With PET-OMAD-S (machine-learned potential), we obtain for WMo2Al (space group P42/mmc) an elastic constant C44 of 110.1 GPa, a Poisson's ratio (Hill average) of 0.262, a longitudinal speed of sound in a polycrystal of 6.086 km/s, a transverse speed of sound in a polycrystal of 3.458 km/s and an elastic Debye temperature of 464.2 K.

Calculations on RuGe2 (space group I4/mcm) with SevenNet-l3i5 (machine-learned potential) yield an elastic constant C44 of 11.58 GPa, a highest zone-centre vibration of the computed cell of 277.0 cm⁻¹, a Poisson's ratio (Hill average) of 0.423, a longitudinal speed of sound in a polycrystal of 4.880 km/s, a transverse speed of sound in a polycrystal of 1.785 km/s and an elastic Debye temperature of 240.5 K.

With PET-OMat-S (machine-learned potential), we obtain for HfZr2Ag (space group P4/mmm) an elastic constant C44 of 67.58 GPa, a Poisson's ratio (Hill average) of 0.320, a longitudinal speed of sound in a polycrystal of 4.142 km/s, a transverse speed of sound in a polycrystal of 2.131 km/s and an elastic Debye temperature of 255.3 K.

With PET-OMat-S (machine-learned potential), we obtain for CuGe4SSe4 (space group R3m) an elastic constant C44 of 1.03 GPa and a Poisson's ratio (Hill average) of 0.378.

Calculations on Sn6GeSi3 (space group R3m) with r2SCAN meta-GGA yield an elastic constant C44 of 30.08 GPa, a Poisson's ratio (Hill average) of 0.254, a Vickers hardness (empirical estimate) of 4.837 GPa, a longitudinal speed of sound in a polycrystal of 4.425 km/s, a transverse speed of sound in a polycrystal of 2.542 km/s and an elastic Debye temperature of 273.2 K.

With DFT (PBEsol), we obtain for SrNiCl6 (space group R-3m) an elastic constant C44 of 20.21 GPa, a Poisson's ratio (Hill average) of 0.272, a longitudinal speed of sound in a polycrystal of 3.091 km/s, a transverse speed of sound in a polycrystal of 1.729 km/s and an elastic Debye temperature of 201.0 K.

Calculations on Hg2Zn4Se3Te3 (space group P3m1) with Stillinger-Weber (force field) yield an elastic constant C44 of 18.76 GPa, a Poisson's ratio (Hill average) of 0.337, a longitudinal speed of sound in a polycrystal of 3.641 km/s, a transverse speed of sound in a polycrystal of 1.803 km/s and an elastic Debye temperature of 200.7 K.

With SevenNet-l3i5 (machine-learned potential), we obtain for MgLaCoAl2 (space group P4/mmm) an elastic constant C44 of 16.38 GPa, a Poisson's ratio (Hill average) of 0.320, a longitudinal speed of sound in a polycrystal of 5.042 km/s, a transverse speed of sound in a polycrystal of 2.592 km/s and an elastic Debye temperature of 319.8 K.